Relaxed structures from a DFT study of the reaction O-WCl4* + H2O → O-WCl3(OH)* + HCl (co-reactant's ligand exchange; following O-H* + WCl5 → O-WCl4* + HCl; the grafted W is bonded to one O of the surface) on hydroxylated α-Al2O3(0001), with 15.3 bridging OH per nm²

They can include metastable forms and reference structures, such as a clean host or a free molecule. Learned potentials proposed many of the starting structures, and made any amorphous part.

A slab (Al49Cl3H21O85W, net moment 1 μB), relaxed in r2SCAN+rVV10 with the first 35 atoms held:
159
Lattice="12.5758 0 0 -6.2879 10.891 0 0 0 25" pbc="T T F"
Al 0.001 0 6
Al 8.085 1.556 6
Al 3.594 3.112 6
Al -0.897 4.668 6
Al 7.187 6.224 6
Al 2.696 7.78 6
Al -1.796 9.335 6
O 11.002 0.59 6.137
O 1.299 1.069 6.137
O 3.871 1.453 6.137
O 6.511 2.146 6.137
O 9.383 2.625 6.137
O -0.621 3.009 6.137
O 2.019 3.702 6.137
O 4.892 4.181 6.137
O 7.464 4.565 6.137
O -2.472 5.258 6.137
O 0.401 5.737 6.137
O 2.972 6.121 6.137
O 5.612 6.814 6.137
O -4.091 7.293 6.137
O -1.519 7.677 6.137
O 1.121 8.369 6.137
O 3.994 8.848 6.137
O 6.565 9.233 6.137
O -3.37 9.925 6.137
O -0.498 10.404 6.137
O 2.074 10.789 6.137
Al 5.391 1.038 7.002
Al 0.899 2.594 7.002
Al 8.984 4.149 7.002
Al 4.492 5.705 7.002
Al 0.001 7.261 7.002
Al -4.491 8.817 7.002
Al 3.594 10.373 7.002
Al 2.696 0.517 7.278
Al 10.778 2.075 7.279
Al 6.291 3.631 7.281
Al 1.797 5.187 7.278
Al -2.695 6.743 7.282
Al 5.392 8.299 7.282
Al 0.898 9.858 7.282
O 4.278 0.066 8.278
O 6.79 0.562 8.277
O 9.599 0.935 8.277
O -0.216 1.619 8.279
O 2.299 2.108 8.266
O 5.11 2.489 8.274
O 7.871 3.179 8.281
O 10.383 3.671 8.275
O 0.615 4.047 8.277
O 3.373 4.737 8.29
O 5.889 5.228 8.275
O 8.701 5.601 8.278
O -1.111 6.29 8.282
O 1.402 6.787 8.284
O 4.199 7.15 8.289
O 6.969 7.845 8.276
O -3.09 8.34 8.276
O -0.278 8.713 8.286
O 2.472 9.403 8.285
O 4.99 9.894 8.275
O -4.776 10.267 8.276
Al 3.602 3.096 9.14
Al -0.902 4.664 9.149
Al 8.088 1.559 9.157
Al 7.188 6.224 9.151
Al 2.691 7.789 9.152
Al -1.797 9.339 9.155
Al 6.288 10.882 9.154
Al 5.398 1.038 9.616
Al 0.884 2.569 9.593
Al 8.982 4.154 9.616
Al 4.495 5.707 9.614
Al -0.006 7.275 9.614
Al -4.49 8.821 9.611
Al 3.592 10.384 9.615
O 2.214 3.546 10.421
O 3.816 8.737 10.445
O 8.359 0.133 10.457
O 11.19 0.486 10.466
O 1.115 0.959 10.46
O 3.879 1.676 10.464
O 6.699 2.042 10.47
O 9.206 2.529 10.47
O -0.61 3.246 10.46
O 4.707 4.075 10.459
O 7.462 4.793 10.461
O -2.279 5.151 10.464
O 0.235 5.653 10.468
O 2.93 6.352 10.508
O 5.797 6.705 10.457
O 8.297 7.191 10.459
O -1.524 7.905 10.464
O 1.3 8.241 10.519
O 6.565 9.458 10.458
O -3.183 9.818 10.462
O -0.679 10.3 10.465
Al 1.815 5.087 11.26
Al 2.7 0.523 11.391
Al 10.794 2.089 11.397
Al 6.296 3.635 11.399
Al -2.708 6.75 11.387
Al 5.411 8.303 11.395
Al 0.898 9.874 11.407
Al 12.558 0.02 11.729
Al 8.072 1.587 11.735
Al 3.593 3.133 11.722
Al -0.911 4.716 11.73
Al 7.161 6.245 11.723
Al 2.721 7.849 11.725
Al -1.819 9.363 11.726
O 0.666 4.361 12.522
O 3.136 4.695 12.545
O 4.237 7.33 12.53
O 6.937 0.46 12.609
O 9.62 1.121 12.567
O -0.405 1.553 12.621
O 2.428 2.032 12.591
H 0.379 2.125 12.639
O 5.112 2.672 12.579
O 7.663 3.109 12.627
O -2.007 3.573 12.62
O 6.022 5.123 12.591
H 3.88 5.318 12.602
O 8.699 5.768 12.564
O -1.348 6.231 12.607
O 6.772 7.768 12.617
O -2.95 8.236 12.607
O -0.281 8.895 12.588
O 2.31 9.376 12.565
O 5.134 9.787 12.587
H 3.045 10.009 12.62
O -4.76 10.447 12.559
O -2.223 10.889 12.62
H 4.819 0.61 12.659
H 8.403 3.737 12.666
H -0.68 6.929 12.679
H 7.528 8.378 12.654
O 1.659 6.929 13.124
H 0.953 4.353 13.44
H 7.254 0.183 13.475
H 9.778 1.319 13.49
H 2.752 1.777 13.458
H 5.286 2.889 13.495
H -1.63 3.285 13.455
H 6.335 4.886 13.466
H 8.861 6.028 13.471
H 4.389 7.416 13.476
H -2.589 7.989 13.464
H -0.184 9.183 13.503
H 5.408 9.516 13.467
H -4.577 10.623 13.481
W 1.461 7.05 14.85
O -0.419 7.065 15.229
H -0.803 6.179 15.259
Cl 1.262 9.277 15.516
Cl 1.353 4.837 15.612
Cl 3.634 7.108 15.732

A slab (Al49Cl3H21O85W, net moment 1 μB), relaxed in r2SCAN+rVV10 with the first 35 atoms held:
159
Lattice="12.5758 0 0 -6.2879 10.891 0 0 0 25" pbc="T T F"
Al 0.001 0 6
Al 8.085 1.556 6
Al 3.594 3.112 6
Al -0.897 4.668 6
Al 7.187 6.224 6
Al 2.696 7.78 6
Al -1.796 9.335 6
O 11.002 0.59 6.137
O 1.299 1.069 6.137
O 3.871 1.453 6.137
O 6.511 2.146 6.137
O 9.383 2.625 6.137
O -0.621 3.009 6.137
O 2.019 3.702 6.137
O 4.892 4.181 6.137
O 7.464 4.565 6.137
O -2.472 5.258 6.137
O 0.401 5.737 6.137
O 2.972 6.121 6.137
O 5.612 6.814 6.137
O -4.091 7.293 6.137
O -1.519 7.677 6.137
O 1.121 8.369 6.137
O 3.994 8.848 6.137
O 6.565 9.233 6.137
O -3.37 9.925 6.137
O -0.498 10.404 6.137
O 2.074 10.788 6.137
Al 5.39 1.038 7.002
Al 0.899 2.594 7.002
Al 8.984 4.149 7.002
Al 4.492 5.705 7.002
Al 0.001 7.261 7.002
Al -4.49 8.817 7.002
Al 3.594 10.373 7.002
Al 2.696 0.517 7.278
Al 10.778 2.075 7.279
Al 6.291 3.631 7.281
Al 1.797 5.187 7.28
Al -2.695 6.743 7.282
Al 5.392 8.299 7.283
Al 0.898 9.857 7.282
O 4.279 0.066 8.279
O 6.79 0.562 8.278
O 9.598 0.934 8.277
O -0.215 1.619 8.279
O 2.299 2.109 8.268
O 5.109 2.489 8.275
O 7.87 3.179 8.281
O 10.383 3.67 8.273
O 0.615 4.046 8.278
O 3.372 4.737 8.292
O 5.888 5.227 8.275
O 8.7 5.601 8.277
O -1.109 6.29 8.281
O 1.403 6.787 8.284
O 4.199 7.15 8.291
O 6.969 7.845 8.276
O -3.09 8.34 8.275
O -0.277 8.713 8.285
O 2.472 9.403 8.286
O 4.99 9.894 8.276
O -4.775 10.267 8.276
Al 3.601 3.098 9.142
Al -0.902 4.664 9.148
Al 8.089 1.56 9.157
Al 7.187 6.224 9.151
Al 2.691 7.789 9.153
Al -1.795 9.338 9.154
Al 6.288 10.883 9.154
Al 5.398 1.037 9.615
Al 0.884 2.571 9.595
Al 8.982 4.154 9.615
Al 4.492 5.708 9.618
Al -0.004 7.273 9.614
Al -4.49 8.821 9.61
Al 3.593 10.386 9.615
O 2.211 3.546 10.432
O 3.814 8.739 10.447
O 8.36 0.134 10.458
O 11.191 0.487 10.466
O 1.117 0.959 10.461
O 3.879 1.674 10.464
O 6.698 2.042 10.47
O 9.205 2.529 10.469
O -0.611 3.245 10.46
O 4.704 4.075 10.462
O 7.461 4.793 10.46
O -2.279 5.151 10.454
O 0.239 5.65 10.467
O 2.93 6.349 10.516
O 5.799 6.706 10.455
O 8.297 7.19 10.457
O -1.522 7.908 10.459
O 1.301 8.242 10.517
O 6.566 9.46 10.456
O -3.182 9.818 10.462
O -0.677 10.301 10.469
Al 1.81 5.086 11.281
Al 2.7 0.519 11.388
Al 10.793 2.091 11.401
Al 6.297 3.637 11.397
Al -2.706 6.749 11.38
Al 5.414 8.307 11.391
Al 0.9 9.875 11.405
Al 12.559 0.026 11.73
Al 8.071 1.589 11.732
Al 3.592 3.125 11.723
Al -0.912 4.715 11.727
Al 7.164 6.247 11.724
Al 2.721 7.854 11.727
Al -1.818 9.359 11.726
O 0.653 4.347 12.539
O 4.242 7.342 12.525
O 6.937 0.461 12.613
O 9.616 1.121 12.57
O -0.408 1.554 12.622
O 2.439 2.021 12.599
O 5.116 2.67 12.578
O 7.662 3.111 12.625
O -2.019 3.578 12.61
O 3.14 4.681 12.56
O 6.02 5.126 12.59
H 3.893 5.294 12.603
O 8.703 5.766 12.556
O -1.345 6.237 12.582
O 6.772 7.77 12.616
O -2.952 8.235 12.602
O -0.274 8.886 12.584
O 2.299 9.376 12.574
O 5.135 9.792 12.584
H 3.037 10.005 12.633
O -4.76 10.445 12.558
O -2.219 10.885 12.622
H 4.826 0.603 12.655
H 0.363 2.143 12.653
H 8.403 3.738 12.659
H -0.673 6.929 12.66
H 7.529 8.377 12.656
O 1.67 6.899 13.097
H 2.791 1.733 13.445
H 7.283 0.184 13.466
H 9.78 1.332 13.489
H 5.302 2.887 13.491
H -1.668 3.33 13.469
H 0.86 4.431 13.481
H 6.329 4.892 13.468
H 8.898 5.982 13.469
H 4.443 7.369 13.463
H -2.603 7.972 13.459
H -0.171 9.134 13.506
H 5.403 9.523 13.465
H -4.581 10.622 13.48
W 1.645 6.802 14.838
O 1.304 4.944 15.242
H 2.132 4.455 15.357
Cl 3.829 6.273 15.519
Cl -0.556 7.111 15.498
Cl 2.046 8.904 15.761

A slab (Al49Cl3H21O85W, net moment 1 μB), relaxed in r2SCAN+rVV10 with the first 35 atoms held:
159
Lattice="12.5758 0 0 -6.2879 10.891 0 0 0 25" pbc="T T F"
Al 0.001 0 6
Al 8.085 1.556 6
Al 3.594 3.112 6
Al -0.897 4.668 6
Al 7.187 6.224 6
Al 2.696 7.78 6
Al -1.796 9.335 6
O 11.002 0.59 6.137
O 1.299 1.069 6.137
O 3.871 1.453 6.137
O 6.511 2.146 6.137
O 9.383 2.625 6.137
O -0.621 3.009 6.137
O 2.019 3.702 6.137
O 4.892 4.181 6.137
O 7.464 4.565 6.137
O -2.472 5.258 6.137
O 0.401 5.737 6.137
O 2.972 6.121 6.137
O 5.612 6.814 6.137
O -4.091 7.293 6.137
O -1.519 7.677 6.137
O 1.121 8.369 6.137
O 3.994 8.848 6.137
O 6.565 9.233 6.137
O -3.37 9.925 6.137
O -0.498 10.404 6.137
O 2.074 10.789 6.137
Al 5.391 1.038 7.002
Al 0.899 2.594 7.002
Al 8.984 4.149 7.002
Al 4.492 5.705 7.002
Al 0.001 7.261 7.002
Al -4.49 8.817 7.002
Al 3.594 10.373 7.002
Al 2.695 0.515 7.282
Al 10.777 2.073 7.283
Al 6.293 3.629 7.281
Al 1.796 5.19 7.273
Al -2.695 6.744 7.28
Al 5.393 8.299 7.281
Al 0.898 9.857 7.283
O 4.274 0.07 8.288
O 6.787 0.56 8.283
O 9.597 0.932 8.284
O -0.216 1.62 8.287
O 2.295 2.113 8.277
O 5.107 2.489 8.282
O 7.871 3.173 8.286
O 10.386 3.663 8.28
O 0.612 4.043 8.28
O 3.379 4.731 8.275
O 5.894 5.223 8.277
O 8.703 5.596 8.278
O -1.117 6.292 8.272
O 1.4 6.787 8.273
O 4.213 7.157 8.269
O 6.974 7.843 8.278
O -3.093 8.342 8.276
O -0.285 8.716 8.282
O 2.476 9.404 8.279
O 4.991 9.894 8.279
O -4.777 10.27 8.28
Al 3.598 3.108 9.132
Al -0.908 4.671 9.141
Al 2.702 7.79 9.144
Al 8.086 1.551 9.166
Al 7.199 6.221 9.155
Al -1.803 9.337 9.165
Al 6.286 10.882 9.159
Al 5.389 1.033 9.625
Al 0.886 2.575 9.6
Al 8.98 4.14 9.624
Al 4.518 5.71 9.59
Al -0.014 7.289 9.602
Al -4.491 8.813 9.616
Al 3.589 10.376 9.625
O 2.205 3.599 10.442
O 0.207 5.641 10.43
O 2.98 6.353 10.412
O 5.811 6.698 10.45
O 8.357 0.118 10.474
O 11.187 0.477 10.48
O 1.107 0.963 10.478
O 3.852 1.683 10.473
O 6.687 2.037 10.48
O 9.206 2.518 10.485
O -0.596 3.227 10.498
O 4.696 4.083 10.473
O 7.46 4.781 10.468
O -2.276 5.134 10.46
O 8.308 7.18 10.463
O -1.532 7.902 10.454
O 1.309 8.243 10.478
O 3.807 8.736 10.46
O 6.562 9.448 10.463
O -3.192 9.814 10.473
O -0.688 10.295 10.477
Al 1.805 5.229 11.199
Al 2.681 0.513 11.398
Al 10.787 2.068 11.436
Al 6.293 3.626 11.421
Al -2.686 6.737 11.391
Al 5.395 8.275 11.396
Al 0.899 9.85 11.418
Al 8.063 1.573 11.747
Al 3.586 3.13 11.692
Al -0.899 4.686 11.715
Al 7.177 6.233 11.727
Al 2.682 7.792 11.732
Al -1.819 9.364 11.749
Al 6.249 10.863 11.732
O 4.23 7.29 12.506
O 4.036 0.015 12.619
O 6.922 0.445 12.599
O 9.599 1.109 12.587
O 2.353 2.107 12.599
O 5.077 2.682 12.591
O 7.654 3.099 12.634
H 1.097 3.417 12.633
O -1.966 3.558 12.636
O 0.754 4.331 12.578
O 3.177 4.741 12.571
O 6.014 5.124 12.589
H 3.963 5.334 12.568
O 8.719 5.75 12.557
O -1.301 6.202 12.587
O 1.612 6.565 12.627
O 6.775 7.751 12.618
O -2.936 8.216 12.616
O -0.272 8.874 12.552
O 2.265 9.291 12.638
O 5.118 9.737 12.596
O -4.769 10.456 12.571
H 4.789 0.626 12.683
O -0.466 1.448 12.683
H 8.389 3.732 12.671
H -0.601 6.869 12.655
H 7.532 8.358 12.655
H 3.024 9.895 12.694
H 0.347 1.91 12.896
H 7.184 0.184 13.485
H 9.773 1.332 13.502
H 2.647 1.985 13.513
H 5.134 2.939 13.516
H -1.635 3.393 13.526
H 6.264 4.9 13.489
H 8.895 5.94 13.478
H 4.332 7.283 13.463
H -2.59 7.955 13.474
H -0.028 8.807 13.481
H 5.428 9.457 13.46
H -4.564 10.601 13.494
W 1.803 5.516 14.194
O 3.173 6.607 14.965
Cl 3.207 3.773 15.182
Cl 0.46 7.234 15.235
H 2.807 7.459 15.251
Cl 0.199 4.191 15.359

A slab (Al49Cl3H21O85W, net moment 1 μB), relaxed in r2SCAN+rVV10 with the first 35 atoms held:
159
Lattice="12.5758 0 0 -6.2879 10.891 0 0 0 25" pbc="T T F"
Al 0.001 0 6
Al 8.085 1.556 6
Al 3.594 3.112 6
Al -0.897 4.668 6
Al 7.187 6.224 6
Al 2.696 7.78 6
Al -1.796 9.335 6
O 11.002 0.59 6.137
O 1.299 1.069 6.137
O 3.871 1.453 6.137
O 6.511 2.146 6.137
O 9.383 2.625 6.137
O -0.621 3.009 6.137
O 2.019 3.702 6.137
O 4.892 4.181 6.137
O 7.464 4.565 6.137
O -2.472 5.258 6.137
O 0.401 5.737 6.137
O 2.972 6.121 6.137
O 5.612 6.814 6.137
O -4.091 7.293 6.137
O -1.519 7.677 6.137
O 1.121 8.369 6.137
O 3.994 8.848 6.137
O 6.565 9.233 6.137
O -3.37 9.925 6.137
O -0.498 10.404 6.137
O 2.074 10.789 6.137
Al 5.391 1.038 7.002
Al 0.899 2.594 7.002
Al 8.984 4.149 7.002
Al 4.492 5.705 7.002
Al 0.001 7.261 7.002
Al -4.491 8.817 7.002
Al 3.594 10.373 7.002
Al 2.696 0.517 7.277
Al 10.778 2.075 7.279
Al 6.291 3.631 7.281
Al 1.797 5.187 7.279
Al -2.695 6.743 7.282
Al 5.392 8.299 7.283
Al 0.899 9.857 7.282
O 4.278 0.066 8.276
O 6.792 0.563 8.278
O 9.598 0.935 8.278
O -0.216 1.618 8.279
O 2.299 2.107 8.264
O 5.11 2.488 8.273
O 7.87 3.18 8.28
O 10.383 3.671 8.275
O 0.614 4.047 8.277
O 3.373 4.738 8.29
O 5.889 5.228 8.275
O 8.701 5.602 8.278
O -1.109 6.289 8.281
O 1.403 6.788 8.286
O 4.199 7.151 8.293
O 6.97 7.845 8.276
O -3.091 8.34 8.274
O -0.276 8.713 8.286
O 2.472 9.403 8.288
O 4.989 9.893 8.278
O -4.776 10.267 8.275
Al 3.6 3.097 9.137
Al -0.901 4.664 9.149
Al 8.088 1.561 9.156
Al 7.187 6.224 9.151
Al 2.692 7.789 9.159
Al -1.797 9.338 9.151
Al 6.288 10.882 9.155
Al 5.398 1.038 9.614
Al 0.882 2.567 9.592
Al 8.983 4.156 9.616
Al 4.495 5.708 9.617
Al -0.004 7.275 9.613
Al -4.491 8.821 9.61
Al 3.593 10.385 9.617
O 2.212 3.542 10.416
O 8.361 0.132 10.464
O 11.189 0.488 10.467
O 1.115 0.957 10.459
O 3.879 1.672 10.462
O 6.698 2.043 10.468
O 9.206 2.53 10.47
O -0.611 3.247 10.46
O 4.707 4.072 10.455
O 7.462 4.793 10.462
O -2.277 5.154 10.463
O 0.237 5.654 10.47
O 2.931 6.352 10.513
O 5.8 6.707 10.455
O 8.299 7.19 10.459
O -1.526 7.904 10.455
O 1.305 8.241 10.523
O 3.81 8.742 10.459
O 6.565 9.459 10.457
O -3.184 9.818 10.46
O -0.679 10.3 10.461
Al 1.816 5.081 11.259
Al 2.698 0.518 11.391
Al 10.795 2.092 11.399
Al 6.294 3.637 11.4
Al -2.704 6.752 11.388
Al 5.413 8.307 11.394
Al 0.897 9.875 11.404
Al 12.557 0.024 11.731
Al 8.072 1.592 11.73
Al 3.591 3.12 11.713
Al -0.912 4.721 11.733
Al 7.167 6.247 11.724
Al 2.718 7.85 11.742
Al -1.819 9.362 11.72
O 0.663 4.343 12.52
O 3.134 4.677 12.53
O 4.246 7.344 12.53
O 6.926 0.467 12.599
O 9.614 1.125 12.575
O -0.407 1.555 12.621
O 2.428 2.023 12.585
H 0.371 2.136 12.642
O 5.11 2.675 12.581
O 7.661 3.111 12.626
O -2.012 3.579 12.617
O 6.017 5.129 12.585
H 3.887 5.286 12.598
O 8.706 5.768 12.56
O -1.334 6.241 12.611
O 6.773 7.77 12.617
O -2.95 8.238 12.601
O -0.272 8.882 12.55
O 2.286 9.372 12.607
O 5.132 9.793 12.585
O -4.762 10.444 12.559
O -2.221 10.884 12.619
H 4.82 0.606 12.657
H 8.399 3.742 12.662
H -0.656 6.932 12.66
H 7.527 8.38 12.657
H 3.033 9.995 12.65
O 1.704 6.882 13.15
H 7.244 0.196 13.463
H 9.776 1.372 13.486
H 2.748 1.774 13.456
H 5.265 2.916 13.495
H -1.65 3.328 13.47
H 0.899 4.379 13.451
H 6.301 4.906 13.474
H 8.888 5.987 13.474
H 4.469 7.335 13.464
H -2.605 7.982 13.461
H -0.173 9.058 13.491
H 5.391 9.522 13.468
H -4.579 10.624 13.48
W 1.792 6.899 14.894
Cl 3.83 5.885 15.395
Cl -0.149 8.071 15.563
O 2.693 8.431 15.58
Cl 0.754 4.98 15.72
H 2.095 9.171 15.752
